{"formula": "amorphous Ga-Zn mixed oxide with a molar Ga-to-Zn ratio of 1:5", "case": "Zn atom (bonded to 4 O; 3.54 Å from the defect) at interstitial H (charge -1; as a hydroxyl; nearest metals Zn at 2.4 Å, Zn at 2.6 Å, Zn at 2.7 Å, Zn at 2.7 Å and Zn at 2.7 Å)", "xc": "LAK on r2SCAN geometries", "remark": "such values missed their lab check; a learned potential made the glass; metals trap two of the electrons, and in HSE06 such forms are almost never as stable as charge +1; includes a lasting rearrangement of the glass", "zinc-67 quadrupolar coupling C_Q [MHz]": 32.1}
{"formula": "amorphous In-Zn mixed oxide with a molar In-to-Zn ratio of 1:5", "case": "Zn atom (bonded to 4 O; 3.04 Å from the defect) at interstitial H (charge -1; as H on metal; nearest metals In at 1.8 Å, Zn at 1.8 Å, Zn at 2.8 Å, Zn at 2.9 Å and Zn at 3.0 Å)", "xc": "DFT-r2SCAN", "remark": "such values missed their lab check; a learned potential made the glass; usually not the lowest form at this charge", "zinc-67 quadrupolar coupling C_Q [MHz]": -25.8, "quadrupolar asymmetry": 0.30}